A Si dangling bond (backed by three Si, a centre of the Pb family) near the interface of SiO2/Si(111) (1.1 Å from interface 1 on the Si side) was studied in HSE (remark: one site in one model; shallow levels aren't counted), where its charge state of lowest formation energy with E_F at the silicon valence band edge equals 1 e and its stable defect charge at the n-type limit of the Si gap (E_F = E_CBM) equals -1 e.
Within HSE, an O vacancy near the interface of HfO2/SiO2 on Si(110) (4.8 Å into the amorphous HfO2 from interface 2, the first interface of SiO2 with HfO2, at a site bonded to 3 Hf) (remark: one site in one model; shallow levels aren't counted; a lower structure may be missing) is found to have a charge state of lowest formation energy with E_F at the silicon valence band edge of 2 e and a stable defect charge at the n-type limit of the Si gap (E_F = E_CBM) of 1 e.